Simulation summary

- zinc-blende GaAs in F-43m, O on As's site next to a vacancy of Ga, charge 0, spin 1, about Cs symmetry, nucleus: As with 3 Ga at 2.44 to 2.47 Å, 3.61 Å from the atom with the most spin: r2SCAN on HSE06 geometries (remark: the isotropic part lacks core polarization; in a test radical the isotropic part was over 25% off the all-electron value) isotropic hyperfine coupling to arsenic-75 236 MHz, b(⁷⁵As) (anisotropic hf term, A∥ = a + 2b) 52.5 MHz